Crystal  Space group  System  Method  Remark  Result
VTiO4(010) surface  Imm2, No. 44  7.5 Å film  HSEsol  -  theoretical bandgap energy 1.3 eV
L12 Pt3V  -  Ge on the vanadium site (Ge_V), 1 in 8  LDA  -  average DOS within approximately ±0.4 eV of the Fermi level 1.014 states/eV per atom; spin polarization near the Fermi level 59.02 %; maximum local spin moment 1.500 μ_B
Sc7NiBr12  R-3  neutral Sc vacancy (next to 6 Br), 40-atom cell, from the pure elements  PET-OMat-S (machine-learned potential)  -  E_form 0.6 eV
Ru2ZrHfLa4As4O4  I-42m, No. 121  -  r2SCAN+rVV10  doubtful: it includes the strain energy of another functional's geometry  E_mix (ref. La2ZrRuAs2O2 and La2HfRuAs2O2, both P-4m2) -0.127 meV atom⁻¹
WCl3Br  Immm, No. 71  neutral Cl-on-Br antisite (Cl_Br), 30-atom cell  HSE06+D3(BJ)  -  theoretical HOMO-LUMO gap 1.106 eV
B2 CuPd  -  Ge on the Cu site (Ge_Cu), 1 in 16  MS-PBEl  -  average DOS within approximately ±0.4 eV of the Fermi level 0.690 states/eV per atom
OsFe2ZrB2  Cmmm, No. 65  -  WC  -  net spin moment 0.4 μB/atom
ZrVN2  I41/amd  Fe substituting for V, 1 in 8  PBEsol  not the ground state  average DOS within approximately ±0.4 eV of the Fermi level 0.650 states/eV per atom; spin polarization near the Fermi level 27.11 %; net magnetic moment of the simulation cell (spin only) 10.53 μ_B; maximum local spin moment 2.991 μ_B
NbTa5Ti2  I4/mmm, No. 139  -  r2SCAN+SOC  -  average DOS within approximately ±0.4 eV of the Fermi level 1.438 states/eV per atom
Pt5IrMo2  Amm2, No. 38  -  MACE-MPA-0 (machine-learned potential)  -  formation energy per atom -0.2 eV/atom
Zn3WZr4(110) surface  P4/mmm, No. 123  7.1 Å film  HSE06  -  vacuum work function 4.2 eV
ZrNiGa  P-62m  Nb substituting for Zr, 1 in 9  r2SCAN  -  lattice constant a 6.810 Å; lattice parameter c 3.450 Å; mean distance between the dopant and its 11 nearest neighbours 2.761 Å; volume change per atom -0.951 %